Simulation summary

MACE-MPA-0 (machine-learned potential) predicts that rhombohedral Sb₃AsS₃ (R3m, #160) has a formation energy per atom of -0.09 eV/atom.
MACE-MPA-0+D3(BJ) (machine-learned potential) gives GaAl6P7 (R3m) a formation energy per atom of -0.56 eV/atom.
SevenNet-0 (machine-learned potential) predicts that trigonal PdPtAsI (P3m1, #156) has a formation energy per atom of -0.21 eV/atom.
r2SCAN gives tetragonal thorium copper germanide ThCu₂Ge₂ (I4/mmm, #139) a formation energy per atom of -0.52 eV/atom.
PBEsol gives MgLa2TiO6 (P4/mmm) a formation energy per atom of -3.23 eV/atom.
LDA gives orthorhombic hafnium titanium ruthenium nitride Hf₂TiRuN₄ (Pmmm, #47) (remark: doubtful: it includes the strain energy of another functional's geometry) a formation energy per atom of -1.49 eV/atom.
LAK gives monoclinic platinum palladium silicide PtPdSi₂ (P2₁/m, #11) (remark: doubtful: it includes the strain energy of another functional's geometry) a formation energy per atom of -0.46 eV/atom.
PET-OMAD-S (machine-learned potential) gives Cd2SSe (P4/mmm) a formation energy per atom of -0.49 eV/atom.